Calculated properties

monoclinic Al2Ag3Si3BO12 [C2, monoclinic] by DFT-r2SCAN (remark: no self-trapped carrier was found) -> electron self-trapping energy 0.00 eV
scheelite-type NH4IO4 by HSE06+D3 -> net magnetization 0.0 μB/atom
monoclinic PdP2 [C2/c, monoclinic] by DFT-r2SCAN -> bulk modulus 121 GPa
trigonal NiMg3Li2 (01-11) [P-3m1, trigonal], no spin by DFT-r2SCAN -> specific surface energy 0.8 J m-2
tetragonal CdLiCsSe2 (103) [I-4m2, tetragonal] by r2SCAN+rVV10 (remark: may be polar) -> specific surface energy 0.4 J m-2
monoclinic Bi6PdLa12Se5 [C2/m, monoclinic] by r2SCAN+rVV10 -> bulk modulus 61 GPa
α-Cs2MoO4 [Pnma] by DFT-HSE06 -> calculated band gap 6.2 eV
SrO3 [Aea2], (100) surface by DFT-r2SCAN -> specific surface energy 0.6 J m-2